{"compound": "bare Ru(0001) versus methylated amorphous SiO₂ (SiOCH model) with 2.8 Si-CH₃ per nm² and 1.4 OH per nm²", "system": "initial uptake of RuO4 after the inhibitor (dimethylamino)trimethylsilane (100 Pa; a layer with a one-molecule gap in each cell wherever it stays, which leaves SiOCH with none), precursor at 10 Pa", "method": "transition-state theory on rev-vdW-DF2//r²SCAN+rVV10 (no better than guessing on published processes)", "remark": "this method missed its lab check on sticking probabilities; first steps on ideal surfaces, not a film's selectivity; one patch of a glass that a learned potential made; the slab may have a lower form; this approach missed its lab check on selectivity; uptake on Ru(0001) may be too high; uptake on SiOCH may be too low", "log10(R_Ru(0001)/R_SiOCH) for uptake at 150 °C": 13.8, "log10(R_Ru(0001)/R_SiOCH) for uptake at 250 °C": 11.9, "log10(R_Ru(0001)/R_SiOCH) for uptake at 350 °C": 10.6}
{"compound": "Au substituting for Si at the Σ5 (310)[001] symmetric tilt grain boundary in diamond-cubic Si", "system": "substituting for Si 1.0 Å from the boundary plane, charge 0, one solute atom per 0.94 nm²", "method": "DFT (r2SCAN)", "remark": "not checked against measurements", "segregation energy relative to a substitutional site in bulk Si (negative = favorable segregation) [eV]": -0.25}
{"compound": "gas-phase DEA reaction CFCl₂Br + e⁻ → CFClBr + Cl⁻", "method": "ωB97M-V//ωB97X-D3(BJ)", "remark": "not checked against measurements", "minimum energy thermochemically required for the reaction at 0 K [eV]": -0.35}
{"compound": "benzaldehyde adsorbed on amorphous Si3N4 with 4.3 NH2 and 4.3 NH per nm²", "system": "coverage 0.86 per nm², intact", "method": "RPBE-D3//r²SCAN+rVV10", "remark": "not checked against measurements; one small patch, and a learned potential made the glass; the surface is metastable, as it has a lower form; at best metastable, as a reacted form is lower in r2SCAN+rVV10", "energy of adsorption, negative when adsorption is favorable [eV]": -0.79}
{"compound": "the gas-phase reaction [Mg(SMe)2]2 → 2 Mg(SMe)2", "method": "PBE0-D3(BJ)", "remark": "not checked against measurements", "reaction enthalpy for dissociation at 298 K [kJ mol⁻¹]": 223.8, "entropy of reaction, ΔS_rxn (T = 298 K, P = 1 bar) [J/(mol K)]": 210}
{"compound": "elementary step MoOBr* + * → MoO* + Br* on tetragonal MoSi₂(112) with Si termination", "method": "rev-vdW-DF2", "remark": "this method missed its lab check", "activation barrier relative to the adsorbed reactant [eV]": 0.59}
{"compound": "wz-GaN with a cation-site Sc concentration of 25%", "system": "(0001) film at 0% biaxial strain, one quasi-random Ga36Sc12N48 cell, uniform polarization reversal through the layered hexagonal structure", "method": "r²SCAN+rVV10", "remark": "this method missed its lab check; real films switch at far lower fields", "intrinsic Ec from the steepest slope of the path (forward) [MV/cm]": 30.3, "intrinsic coercive field from the maximum slope of the switching path, backward [MV/cm]": 30.4}
{"compound": "decomposition of surface-bound MoO₂Cl₂ to surface-bound MoOCl₂ and oxygen adatom on Mo(110)", "method": "optB88-vdW//rev-vdW-DF2", "remark": "this method puts whole depositions too far uphill", "reaction energy relative to isolated adsorbed species, without coadsorbate interactions [eV]": -0.39}
{"compound": "polar orthorhombic (Pca21) ZrO2 with Si on 3.12% of the cation sites and uncompensated vacancies on 3.12% of the O sites", "system": "stress-free, one quasi-random Zr31SiO62 cell, uniform polarization reversal through the tetragonal structure", "method": "r²SCAN+rVV10", "remark": "this method missed its lab check; real films switch at far lower fields", "intrinsic Ec from the steepest slope of the path (forward) [MV/cm]": 7.5, "intrinsic coercive field from the maximum slope of the switching path, backward [MV/cm]": 6.7}
{"compound": "AlH(EtCp) adsorbed on Al-terminated RuAl(100)", "method": "rev-vdW-DF2", "q_ads (Bader) [e]": 0.12, "Δφ on adsorption at 1.07 nm² per adsorbate [eV]": -0.27, "highest adsorbate normal-mode frequency (harmonic approximation) [cm⁻¹]": 3131}
{"compound": "reaction Al(CH3)* → Al* + CH3* on Al/Ni-terminated NiAl(110) precovered with 12.8 Al per nm²", "system": "0.94 nm² cell", "method": "RPBE//rev-vdW-DF2", "activation barrier relative to the adsorbed reactant [eV]": 0.67, "TS energy shift, covered minus clean surface, gas-referenced [eV]": -0.92}
{"compound": "AlCl₂I on the mixed aluminum/cobalt-terminated CoAl (110) surface", "method": "r²SCAN+rVV10//rev-vdW-DF2", "remark": "the same calculation in rev-vdW-DF2 missed its lab check on binding energies; a pose with a barely broken bond is lower; some starts fell apart, so it may be short-lived; the slab's lower magnetic state isn't used", "ΔG of adsorption at 200 °C and a pressure of 10 Pa, harmonic adsorbate model [eV]": -1.29, "ΔG of adsorption at 300 °C and a pressure of 10 Pa, harmonic adsorbate model [eV]": -1.03, "ΔG of adsorption at 400 °C and a pressure of 10 Pa, harmonic adsorbate model [eV]": -0.77}